Calculated properties

Formula & Space group & Method & Remark & Energy of mixing from CoSi2 and RhSi2 in the Fm-3m structure [meV/atom] \\
\hline
CoRh3Si8 & Pm-3m & r2SCAN meta-GGA & doubtful & -4.566 \\